| formula | system | functional | remark | result |
|---|---|---|---|---|
| amorphous In-Ga oxide (In:Ga = 1:5) | O atom (bonded to 1 In and 3 Ga; 3.59 Å from the defect) at an O vacancy (charge +2; the missing O was bonded to 1 In and 2 Ga; nearest metals Ga at 2.5 Å, In at 2.7 Å, In at 3.4 Å, Ga at 3.6 Å and Ga at 3.7 Å) | LAK on r2SCAN geometries | such values missed their lab check; a learned potential made the glass; includes a lasting rearrangement of the glass | ¹⁷O quadrupole coupling C_Q (eQV_zz/h) 3.16 MHz |
| amorphous In-Ga-Zn oxide (In:Ga:Zn = 1:2:1) | O atom (bonded to 1 In, 2 Ga and 1 Zn; 3.22 Å from the defect) at interstitial H (charge -1; as a hydroxyl; nearest metals Ga at 2.4 Å, Ga at 2.4 Å, In at 2.8 Å, Ga at 2.9 Å and Ga at 3.0 Å) | HSE06 on r2SCAN geometries | such values missed their lab check; a learned potential made the glass; it may ionize in a larger cell; metals trap two of the electrons, and in HSE06 such forms are almost never as stable as charge +1; includes a lasting rearrangement of the glass | ¹⁷O quadrupole coupling C_Q (eQV_zz/h) 2.12 MHz |
| amorphous InZnO_x (In/Zn = 2/1) | O atom (bonded to 2 In and 2 Zn; 3.49 Å from the defect) at an O vacancy (charge 0; the missing O was bonded to 1 In and 2 Zn; nearest metals Zn at 1.7 Å, In at 1.8 Å, Zn at 2.4 Å, In at 3.5 Å and In at 3.5 Å) | HSE06 on r2SCAN geometries | such values missed their lab check; a learned potential made the glass; includes a lasting rearrangement of the glass | ¹⁷O quadrupole coupling C_Q (eQV_zz/h) -1.85 MHz |
| amorphous In-Zn oxide (In:Zn = 5:1) | O atom (bonded to 4 In; 3.53 Å from the defect) at an O vacancy holding one H (charge +1; as H on metal; the missing O was bonded to 3 In; nearest metals In at 2.1 Å, In at 2.3 Å, In at 2.4 Å, Zn at 3.1 Å and In at 3.8 Å) | LAK on r2SCAN geometries | such values missed their lab check; a learned potential made the glass; the sign means little, as η is near 1 | ¹⁷O quadrupole coupling C_Q (eQV_zz/h) 1.27 MHz |
| amorphous InGaZnO_x (In/Ga/Zn molar ratio 1/4/1) | O atom (bonded to 1 In and 2 Ga; 3.42 Å from the defect) at interstitial H (charge -1; as a hydroxyl; nearest metals Zn at 2.4 Å, Ga at 2.4 Å, Ga at 2.4 Å, Ga at 2.5 Å and Ga at 2.7 Å) | r²SCAN | such values missed their lab check; a learned potential made the glass; metals trap two of the electrons, and in HSE06 such forms are almost never as stable as charge +1; includes a lasting rearrangement of the glass | ¹⁷O quadrupole coupling C_Q (eQV_zz/h) 4.47 MHz; electric-field-gradient (EFG) asymmetry η 0.32 |
| amorphous In-Ga oxide (In:Ga = 2:1) | O atom (bonded to 2 In and 1 Ga at 1.95 to 2.13 Å), defect-free, quenched sample 7 | r²SCAN | such values missed their lab check; a learned potential made the glass | ¹⁷O quadrupole coupling C_Q (eQV_zz/h) 4.64 MHz; electric-field-gradient (EFG) asymmetry η 0.65 |
| amorphous GaZnO_x (Ga/Zn = 1/2) | O atom (of a hydroxyl; neighbours Zn at 1.92 Å (which has 4 O), Zn at 2.01 Å (4 O), Zn at 2.09 Å (5 O); H at 1.038 Å; 1.04 Å from the defect) at interstitial H (charge -1; as a hydroxyl; nearest metals Zn at 2.2 Å, Zn at 2.4 Å, Zn at 2.4 Å, Zn at 2.5 Å and Zn at 2.6 Å) | r²SCAN | such values missed their lab check; a learned potential made the glass; metals trap two of the electrons, and in HSE06 such forms are almost never as stable as charge +1; includes a lasting rearrangement of the glass | ¹⁷O quadrupole coupling C_Q (eQV_zz/h) 3.42 MHz; electric-field-gradient (EFG) asymmetry η 0.16 |
| amorphous InZnO_x (In/Zn = 1/1) | O atom (bonded to 2 In and 2 Zn at 1.98 to 2.27 Å), undefected host, quenched structure no. 6 | HSE06 on r2SCAN geometries | such values missed their lab check; a learned potential made the glass | ¹⁷O quadrupole coupling C_Q (eQV_zz/h) -2.05 MHz |